First-principles data

When O vacancy in the vicinity of the a-SiO2/a-Al2O3 interface (4.1 Å into the amorphous Al2O3 from interface 2, at a site bonded to 3 Al) is calculated with r²SCAN (remark: one site in one model; a metastable level in HSE06; includes a wider rearrangement of the stack; the carrier is trapped on other atoms nearby; not converged with the cell's size; an unsure charge correction; a lower structure may be missing; the same calculation in HSE06 missed its lab check), the ε(+2/+1) − E_VBM, a-Al2O3 is 3.48 eV.
When N2 adsorbed on NH-precovered Mo(110) with 12.5 NH per nm² (1.12 nm² cell) is calculated with r²SCAN+rVV10//rev-vdW-DF2 (remark: the same calculation in rev-vdW-DF2 missed its lab check on clean surfaces), the adsorption energy ΔE_ads (exothermic negative) is -0.63 eV and the adsorption energy penalty vs. the clean surface (positive = weaker binding) is 1.17 eV.
When SiGe (F-43m) with a substitutional aluminum concentration of 1.5×10²¹ cm⁻³ (6.25% of the germanium sublattice) (ordered alloy, periodic array of neutral dopants, at the undoped r2SCAN lattice, site symmetry -43m) is calculated with r²SCAN (remark: not checked against measurements), the average bond length around Al is 2.422 Å, the Al off-center displacement is 0.00 Å and the mean nearest-neighbour distance at the substitution site in the pristine host is 2.402 Å.
When a shorted capacitor of wurtzite AlN (0001) between Ir(001) electrodes (8 cation planes thick, fcc Ir strained to fit the film, abrupt single-domain model, planes counted from the interface that the polarization points away from) is calculated with r²SCAN+rVV10 (remark: not checked against measurements), the out-of-plane polar off-centering of cations relative to anions in cation plane 1 is 0.54 Å, the out-of-plane polar off-centering of cations relative to anions in cation plane 2 is 0.60 Å, the out-of-plane polar off-centering of cations relative to anions in cation plane 3 is 0.60 Å, the out-of-plane polar off-centering of cations relative to anions in cation plane 4 is 0.59 Å, the out-of-plane polar off-centering of cations relative to anions in cation plane 5 is 0.59 Å and the out-of-plane polar off-centering of cations relative to anions in cation plane 6 is 0.59 Å.
When the reaction Hf-O + H2 → Hf-H + H-O of one molecule with one Hf-O bond in amorphous HfO2 (at one 1.91 Å bond picked for a low product, with the attacked Hf bonded to 6 O, and the leaving O to 2 Hf at an angle of 140° to the bond, at the transition state) is calculated with r²SCAN+rVV10 (remark: a learned potential made the glass; other bonds change too; the attacked bond doesn't fully break), the attacked-Hf Bader charge is 2.64 e, the AIM charge on the departing oxygen atom is -1.20 e, the QTAIM charge of the molecule's attacking H atom is -0.46 e and the Bader charge of the transferred hydrogen is 0.40 e.
When antipolar o-ZrO2 (Pbca) (clamped to the polar phase's (111) plane at -3% biaxial strain, in its own lowest orientation) is calculated with DFT-LDA (remark: not checked against measurements), the shortest cell edge in the pseudocubic setting is 4.947 Å, the intermediate pseudocubic lattice parameter is 4.974 Å and the longest pseudocubic axis is 5.149 Å.
We ran ωB97M-V//ωB97X-D3(BJ) on the gas-phase ion-pair formation e⁻ + Fe(C2Me2)(CO)3 → Fe(CO)3⁻ + MeC≡CMe⁺ + e⁻ (C2Me2: 2-butyne) (remark: not checked against measurements; the double hybrid and the other functionals disagree; a ground state's spin is unsure) and found that its 0 K thermochemical threshold energy is 9.50 eV.
We ran HSE on interstitial Pt in Si-I (in its lowest form at each charge) and found that its relaxation volume ΔV_rel of the 0 charge state is 13.7 Å3, its slope of the defect formation energy versus biaxial strain in the (001) plane (tensile positive) for charge state 0 is -105 meV/%, its rate of change of the formation energy with uniaxial-stress tensile strain along [110], q = 0, lowest value over orientations is -53 meV/% and its strain derivative of the defect formation energy for uniaxial stress along [110] (tensile strain positive), charge state 0, maximum over defect orientations is -45 meV/%.
We ran harmonic transition-state theory on rev-vdW-DF2 on CF3CHO* → CF3CO* + H* on Rh(111) (remark: this method missed its lab check on barriers) and found that its log10(k1/s⁻¹), forward step, T = 200 °C is 11.2, its log10(k1/s⁻¹), forward step, T = 300 °C is 11.5, its log10(k1/s⁻¹), forward step, T = 400 °C is 11.7, its lg(k_rev/s⁻¹) at 300 °C, site-normalised, unit coverages is 6.2 and its log10 of the reactive sticking probability at 300 °C is 0.0.
When the gas-phase reaction Ge2H6 + NH3 → GeH3(NH2) + GeH4 is calculated with ωB97M-V//PBE0-D3(BJ) (remark: not checked against measurements; the barrier from the reactants' complex may be much higher), the Δ‡H (one step, 298 K, from separated reactants) is 179.8 kJ mol⁻¹, the Δ‡G (one step, 298 K, 1 bar, from separated reactants) is 217 kJ mol⁻¹, the Δ‡G (one step, 500 K, 1 bar, from separated reactants) is 243 kJ mol⁻¹ and the Δ‡G (one step, 700 K, 1 bar, from separated reactants) is 269 kJ mol⁻¹.
We ran PBEsol ΔSCF on r²SCAN geometries on a Hf atom (bonded to 7 O at 2.07 to 2.37 Å; 5.5 Å into the amorphous HfO2 from the electrode's outer plane) in a stack of amorphous HfO2 between Pt(111) electrodes (remark: atoms' shifts narrowly missed their lab check; one small model of the interface; the stack has a lower, rebuilt form; the shift's zero is unsure by a few tenths of an eV; the frozen core made Hf's shifts 21% too large in test molecules) and found that its Hf 4f core-level shift with respect to the mean binding energy in a-HfO2 3–5.5 Å from the metal is 0.20 eV, its initial-state shift of the hafnium 4f binding energy from its average in the amorphous HfO2 at distances of 3 to 5.5 Å from the metal is 0.20 eV and its core-hole screening contribution to the Hf 4f shift with respect to the average line in the amorphous HfO2 between 3 and 5.5 Å from the metal is 0.00 eV.
We ran r²SCAN on the O-site N dopant in a-InGaZnO4 (at an O site originally bonded to Zn at 1.97 Å, In at 2.06 Å, In at 2.20 Å, In at 2.21 Å, Fermi level at the conduction band minimum, against ½N2 and ½O2) (remark: a learned potential made the glass; not checked against measurements, and a related check on crystals missed; one site in one model) and found that its formation energy in charge state -1 is 4.06 eV.
When a Zn atom (bonded to 6 O at 2.05 to 2.42 Å) in a-In–Ga–Zn–O with cation ratio In:Ga:Zn = 3:1:2 (defect-free, quenched sample 6) is calculated with HSE06 on r²SCAN geometries (remark: such values missed their lab check; a learned potential made the glass), the C_Q(⁶⁷Zn) is 12.8 MHz.
We ran LC-ωPBE-D3(BJ)/SMD//B3LYP-D4 on the aqueous-phase reaction in which HO2⁻ oxidizes the Ge-Ge bond of the germanium model cluster GeH(OH)2-GeH3 (3 further explicit waters, etchant at 1 mol/L, multistep oxidation) (remark: this method missed its lab check) and found that its ΔG(separated reactants → reactant complex) at 25 °C is 10.3 kJ mol⁻¹, its ΔG of TS1 for Ge-O bond formation at 25 °C with respect to the separate reactants is 32.5 kJ mol⁻¹, its ΔG of the adduct intermediate with respect to the separate reactants at 25 °C is 25.6 kJ mol⁻¹, its relative Gibbs energy of TS2 at 25 °C (forming Ge-O, breaking Ge-Ge and O-O, transferring H, separated reactants = 0) is 112.2 kJ mol⁻¹ and its G(product complex) − G(separated reactants) at 25 °C is -362.1 kJ mol⁻¹.
We ran rev-vdW-DF2 on the reaction CoH(PF3)4(g) + 1/2 Si2H6(g) → CoSi(s) + 4 PF3(g) + 2 H2(g) (remark: this method missed its lab check, putting depositions too far uphill) and found that its electronic energy of reaction is 0.64 eV, its thermodynamic driving force as ΔG of reaction at 200 °C, each gas at 1 bar is -2.75 eV, its thermodynamic driving force as ΔG of reaction at 300 °C, each gas at 1 bar is -3.39 eV and its thermodynamic driving force as ΔG of reaction at 400 °C, each gas at 1 bar is -4.02 eV.
We ran RPBE//rev-vdW-DF2 on an adlayer of CHC on Si-terminated CoSi2(111) (1.12 nm² cell) (remark: not checked against measurements; the surface itself rearranges; lies above a mixture of thinner and denser layers in rev-vdW-DF2) and found that its average formation energy per adsorbate at a coverage of 10.8 nm⁻², relative to gas-phase CH4 and H2 is 4.48 eV.
When interstitial H in amorphous In-Ga-Zn oxide (In:Ga:Zn = 10:1:1) (177-atom sample no. 5, Fermi level at the conduction band minimum, against ½H2) is calculated with HSE (remark: a learned potential made the glass; not checked against measurements; includes a lasting rearrangement of the glass), the ΔEf of OH adjacent to two trapped electrons at its lowest-energy site (q = -1) is 0.30 eV.
We ran HSE on interstitial H near the interface of amorphous HfO2 on amorphous InGaZnO4 (5.4 Å into the amorphous InGaZnO4 from interface 2, bonded to 1 O at charge +1, bonded to 1 O at charge -1) (remark: one site in one model; the H stays a proton, with its electrons on the stack's own atoms) and found that its total spin magnetic moment (q = -1) is 0.00 Bohr magnetons, its nearest-neighbor distance of the H atom, to O, charge state -1 is 0.984 Å and its intrinsic atomic orbital (IAO) partial charge of H in charge state -1 is 0.38 e.
When bis(2,4-dimethylpentadienyl)ruthenium adsorbed on native oxide of tungsten, modeled as amorphous WO3 with 4.1 OH per nm² (1.46 nm² cell, gas at 10 Pa) is calculated with transition-state theory on optB88-vdW//r²SCAN+rVV10 (remark: not checked against measurements; one patch of a glass that a learned potential made), the log10 of the fractional coverage of physisorbed or chemisorbed intact molecules in equilibrium with the gas at 250 °C, not counting reactions is -2.2.
We ran transition-state theory on rev-vdW-DF2//r²SCAN+rVV10 on hexafluoroacetylacetone (enol) adsorbed on a-Al2O3 with an OH site density of 7.2 sites/nm² (1.11 nm² cell, gas at 10 Pa) (remark: not checked against measurements; one patch of a glass that a learned potential made; the slab has a lower form) and found that its log10 of the fractional coverage of physisorbed or chemisorbed intact molecules in equilibrium with the gas at 250 °C, not counting reactions is -4.1.
We ran binary-encounter-Bethe (BEB) theory on Hartree-Fock orbitals with an ωB97M-V threshold on gaseous TaCl4(dmp) (name: tetrachloro(3-dimethylaminopropyl)tantalum) (remark: not checked against measurements; Hartree-Fock's electronic state may differ from DFT's) and found that its σ_ion (total, electron impact, 10 eV) is 0.0802 Å², its σ_ion (total, electron impact, 12 eV) is 0.442 Å², its σ_ion (total, electron impact, 15 eV) is 3.03 Å², its σ_ion (total, electron impact, 20 eV) is 9.95 Å², its σ_ion (total, electron impact, 30 eV) is 19.9 Å² and its σ_ion (total, electron impact, 50 eV) is 28.4 Å².
When the gas-phase dissociation AlMe2(SiCl3) → AlMe(SiCl3) + CH3 is calculated with B2GP-PLYP-D3(BJ)//ωB97X-D3(BJ) (remark: not checked against measurements), the bond dissociation energy at 0 K is 3.39 eV.
When O hopping between interstitial positions in B31 NiSi (path: the lowest for long-range travel along one line) is calculated with RPBE (remark: a rival form or path lies close; not checked against measurements), the lowest principal value of the elastic dipole difference, saddle point minus orientation-averaged ground state (positive = expansive) is -7.2 eV, the intermediate principal component of the activation elastic dipole, saddle point minus orientation-averaged ground state (positive if it expands the crystal) is -1.0 eV and the highest principal value of the activation elastic dipole tensor (saddle point minus orientation-averaged ground state, positive for expansion) is 4.2 eV.
We ran GGA-PBEsol on orthorhombic Pca2_1 ZrO2 with La and Ge on 12.5% and 6.25% of the cation sites and compensating V_O on 3.12% of the O sites (stress-free, one quasi-random Zr26La4Ge2O62 cell, uniform polarization reversal with oxygen crossing the cation planes, through Pbcm) (remark: not checked against measurements; the polar phase is strongly distorted; a more distorted form of the stress-free polar phase is lower; includes an atom's hop to another site) and found that its switching barrier Eb is 180.3 meV per formula unit, its relative energy of the reversed state (initial state = 0, dopants not redistributed) is 28.6 meV per formula unit and its c-axis spontaneous polarization, half the polarization change on switching is 73.2 μC cm⁻².